Computed values

| Formula | Case | Theory | Remark | Result |
|---|---|---|---|---|
| amorphous InGaZnO$_{4}$ (a-InGaZnO$_{4}$) | O atom (bonded to 1 In, 1 Ga and 1 Zn; 2.46 Å from the defect) at interstitial H (charge -1; as H on metal; nearest metals Ga at 1.5 Å, Zn at 2.3 Å, Ga at 2.5 Å, Ga at 2.9 Å and Zn at 3.0 Å) | LAK on r²SCAN geometries | such values missed their lab check; a learned potential made the glass; the structure isn't a minimum in HSE06; usually not the lowest form at this charge | ¹⁷O quadrupolar coupling constant C_Q 4.82 MHz |
| amorphous mixed oxide of indium, gallium and zinc in the atomic proportions 5:1:6 | O atom (bonded to 2 In and 2 Zn; 3.58 Å from the defect) at an O vacancy holding two H (charge +2; as one H on metal and a hydroxyl; the missing O was bonded to 2 In and 1 Ga; nearest metals Ga at 1.7 Å, In at 2.1 Å, Zn at 3.2 Å, In at 3.3 Å and Zn at 3.4 Å) | LAK on r²SCAN geometries | such values missed their lab check; a learned potential made the glass | ¹⁷O quadrupolar coupling constant C_Q 4.81 MHz |
| amorphous oxide of In and Ga in the atomic ratio 1:2 | O atom (bonded to 1 In and 3 Ga; to 1 In and 2 Ga without the defect; 2.47 Å from the defect) at interstitial H (charge -1; as H on metal; nearest metals In at 1.9 Å, In at 1.9 Å, Ga at 2.7 Å, Ga at 2.8 Å and Ga at 3.3 Å) | HSE06 on r²SCAN geometries | such values missed their lab check; a learned potential made the glass; usually not the lowest form at this charge | ¹⁷O quadrupolar coupling constant C_Q 2.79 MHz |
| amorphous Ga$_{2}$O$_{3}$ (a-Ga$_{2}$O$_{3}$) | O atom (bonded to 3 Ga; 2.89 Å from the defect) at interstitial H (charge -1; as H on metal; nearest metals Ga at 1.7 Å, Ga at 1.8 Å, Ga at 2.6 Å, Ga at 3.2 Å and Ga at 3.4 Å) | HSE06 on r²SCAN geometries | such values missed their lab check; a learned potential made the glass; usually not the lowest form at this charge | ¹⁷O quadrupolar coupling constant C_Q 5.53 MHz |
| amorphous oxide of In and Ga in the atomic ratio 3:1 | O atom (neighbours In at 2.12 Å (which has 5 O), In at 2.16 Å (5 O), In at 2.27 Å (5 O), In at 2.34 Å (4 O); 3.14 Å from the defect) at an O vacancy holding one H (charge -1; as H on metal; the missing O was bonded to 4 In; nearest metals Ga at 1.6 Å, In at 2.2 Å, In at 2.3 Å, In at 2.6 Å and In at 3.7 Å) | r2SCAN meta-GGA | such values missed their lab check; a learned potential made the glass; it may ionize in a larger cell; metals trap two of the electrons, and in HSE06 such forms are almost never as stable as charge +1 | ¹⁷O quadrupolar coupling constant C_Q -2.27 MHz; asymmetry parameter η of the electric field gradient tensor 0.67 |
| amorphous oxide of In and Zn in the atomic ratio 2:1 | O atom (bonded to 1 In and 3 Zn; 2.84 Å from the defect) at an O vacancy holding two H (charge +2; as one H on metal and a hydroxyl; the missing O was bonded to 2 In and 2 Zn; nearest metals In at 2.0 Å, Zn at 2.1 Å, In at 2.7 Å, Zn at 3.3 Å and Zn at 3.4 Å) | HSE06 on r²SCAN geometries | such values missed their lab check; a learned potential made the glass | ¹⁷O quadrupolar coupling constant C_Q -2.46 MHz |
| amorphous oxide of In and Zn in the atomic ratio 1:3 | O atom (bonded to 3 In and 1 Zn; 3.75 Å from the defect) at an O vacancy (charge 0; the missing O was bonded to 1 In and 3 Zn; nearest metals Zn at 1.7 Å, In at 1.9 Å, Zn at 2.1 Å, Zn at 2.4 Å and Zn at 3.2 Å) | r2SCAN meta-GGA | such values missed their lab check; a learned potential made the glass; it may ionize in a larger cell; the sign means little, as η is near 1 | ¹⁷O quadrupolar coupling constant C_Q -2.01 MHz; asymmetry parameter η of the electric field gradient tensor 0.93 |
| amorphous mixed oxide of indium, gallium and zinc in the atomic proportions 10:1:1 | O atom (bonded to 3 In and 1 Ga; 3.06 Å from the defect) at an O vacancy (charge 0; the missing O was bonded to 2 In and 1 Ga; nearest metals Ga at 1.8 Å, In at 2.1 Å, In at 2.6 Å, In at 3.1 Å and In at 3.2 Å) | LAK on r²SCAN geometries | such values missed their lab check; a learned potential made the glass; it may ionize in a larger cell | ¹⁷O quadrupolar coupling constant C_Q 3.24 MHz |
| amorphous oxide of In and Ga in the atomic ratio 1:1 | O atom (bonded to 2 In and 1 Ga at 1.90 to 2.14 Å), undefected host, quenched structure no. 2 | r2SCAN meta-GGA | such values missed their lab check; a learned potential made the glass | ¹⁷O quadrupolar coupling constant C_Q 6.07 MHz; asymmetry parameter η of the electric field gradient tensor 0.22 |
| amorphous mixed oxide of indium, gallium and zinc in the atomic proportions 2:1:2 | O atom (bonded to 2 In and 2 Zn at 2.02 to 2.19 Å), undefected host, quenched structure no. 2 | LAK on r²SCAN geometries | such values missed their lab check; a learned potential made the glass | ¹⁷O quadrupolar coupling constant C_Q 3.24 MHz |
| amorphous In-Ga-Zn oxide (In:Ga:Zn = 3:1:1) | O atom (bonded to 3 In and 1 Ga; 2.94 Å from the defect) at an O vacancy holding one H (charge -1; as H on metal; the missing O was bonded to 2 In and 1 Ga; nearest metals Ga at 1.9 Å, In at 2.2 Å, In at 2.5 Å, In at 3.5 Å and In at 3.7 Å) | LAK on r²SCAN geometries | such values missed their lab check; a learned potential made the glass; it may ionize in a larger cell; metals trap two of the electrons, and in HSE06 such forms are almost never as stable as charge +1 | ¹⁷O quadrupolar coupling constant C_Q -2.01 MHz |
| amorphous mixed oxide of indium, gallium and zinc in the atomic proportions 2:1:1 | O atom (bonded to 3 In at 2.03 to 2.16 Å), undefected host, quenched structure no. 4 | HSE06 on r²SCAN geometries | such values missed their lab check; a learned potential made the glass | ¹⁷O quadrupolar coupling constant C_Q 5.87 MHz |
| amorphous mixed oxide of indium, gallium and zinc in the atomic proportions 2:1:3 | O atom (bonded to 1 In, 1 Ga and 1 Zn at 1.85 to 2.12 Å), undefected host, quenched structure no. 1 | HSE06 on r²SCAN geometries | such values missed their lab check; a learned potential made the glass | ¹⁷O quadrupolar coupling constant C_Q 4.50 MHz |
| amorphous mixed oxide of indium, gallium and zinc in the atomic proportions 1:3:2 | O atom (bonded to 3 Ga and 1 Zn; to 2 Ga and 1 Zn without the defect; 2.76 Å from the defect) at interstitial H (charge -1; as H on metal; nearest metals Zn at 1.7 Å, Zn at 1.7 Å, Zn at 2.4 Å, Zn at 3.1 Å and In at 3.1 Å) | HSE06 on r²SCAN geometries | such values missed their lab check; a learned potential made the glass; usually not the lowest form at this charge | ¹⁷O quadrupolar coupling constant C_Q 3.00 MHz |
| amorphous mixed oxide of indium, gallium and zinc in the atomic proportions 3:1:2 | O atom (bonded to 3 In and 1 Ga at 1.90 to 2.38 Å), undefected host, quenched structure no. 2 | LAK on r²SCAN geometries | such values missed their lab check; a learned potential made the glass; the sign means little, as η is near 1 | ¹⁷O quadrupolar coupling constant C_Q -3.12 MHz |
| amorphous oxide of In and Zn in the atomic ratio 1:2 | O atom (bonded to 2 In and 2 Zn at 2.01 to 2.26 Å), undefected host, quenched structure no. 2 | LAK on r²SCAN geometries | such values missed their lab check; a learned potential made the glass | ¹⁷O quadrupolar coupling constant C_Q 2.03 MHz |
| amorphous mixed oxide of indium, gallium and zinc in the atomic proportions 4:2:3 | O atom (bonded to 1 In, 1 Ga and 1 Zn at 1.87 to 2.04 Å), undefected host, quenched structure no. 6 | r2SCAN meta-GGA | such values missed their lab check; a learned potential made the glass | ¹⁷O quadrupolar coupling constant C_Q 5.03 MHz; asymmetry parameter η of the electric field gradient tensor 0.34 |
| amorphous In-Zn oxide (In:Zn = 1:5) | O atom (bonded to 2 In and 2 Zn at 2.05 to 2.26 Å), defect-free, quenched sample 2 | r2SCAN meta-GGA | such values missed their lab check; a learned potential made the glass | ¹⁷O quadrupolar coupling constant C_Q 2.98 MHz; asymmetry parameter η of the electric field gradient tensor 0.84 |
| amorphous mixed oxide of indium, gallium and zinc in the atomic proportions 1:2:1 | O atom (bonded to 1 In, 2 Ga and 1 Zn at 2.00 to 2.10 Å), undefected host, quenched structure no. 1 | r2SCAN meta-GGA | such values missed their lab check; a learned potential made the glass; the sign means little, as η is near 1 | ¹⁷O quadrupolar coupling constant C_Q 2.47 MHz; asymmetry parameter η of the electric field gradient tensor 0.99 |
| amorphous oxide of In and Zn in the atomic ratio 1:1 | O atom (bonded to 3 In and 1 Zn; 3.15 Å from the defect) at an O vacancy (charge 0; the missing O was bonded to 3 In and 1 Zn; nearest metals Zn at 1.8 Å, In at 2.0 Å, In at 2.5 Å, In at 2.7 Å and Zn at 2.8 Å) | HSE06 on r²SCAN geometries | such values missed their lab check; a learned potential made the glass | ¹⁷O quadrupolar coupling constant C_Q -2.84 MHz |
| amorphous oxide of Ga and Zn in the atomic ratio 5:1 | O atom (bonded to 3 Ga; 2.50 Å from the defect) at an O vacancy holding two H (charge 0; as two H on metals; the missing O was bonded to 3 Ga; nearest metals Ga at 1.6 Å, Ga at 2.0 Å, Ga at 2.1 Å, Ga at 3.5 Å and Ga at 3.5 Å) | LAK on r²SCAN geometries | such values missed their lab check; a learned potential made the glass | ¹⁷O quadrupolar coupling constant C_Q 5.13 MHz |
| amorphous mixed oxide of indium, gallium and zinc in the atomic proportions 4:1:1 | O atom (bonded to 4 In; 3.77 Å from the defect) at an O vacancy (charge +2; the missing O was bonded to 4 In; nearest metals In at 2.3 Å, In at 2.3 Å, In at 2.5 Å, In at 2.6 Å and Ga at 3.7 Å) | LAK on r²SCAN geometries | such values missed their lab check; a learned potential made the glass | ¹⁷O quadrupolar coupling constant C_Q -0.71 MHz |
| amorphous oxide of Ga and Zn in the atomic ratio 1:1 | O atom (bonded to 1 Ga and 3 Zn; 3.68 Å from the defect) at an O vacancy (charge +2; the missing O was bonded to 1 Ga and 3 Zn; nearest metals Ga at 2.1 Å, Zn at 2.2 Å, Zn at 2.2 Å, Zn at 2.2 Å and Ga at 3.0 Å) | HSE06 on r²SCAN geometries | such values missed their lab check; a learned potential made the glass; includes a lasting rearrangement of the glass | ¹⁷O quadrupolar coupling constant C_Q 1.77 MHz |
| amorphous mixed oxide of indium, gallium and zinc in the atomic proportions 1:3:6 | O atom (bonded to 1 Ga and 3 Zn at 1.92 to 2.05 Å), undefected host, quenched structure no. 1 | r²SCAN with semicore states | such values missed their lab check; a learned potential made the glass; the sign means little, as η is near 1 | ¹⁷O quadrupolar coupling constant C_Q -1.68 MHz |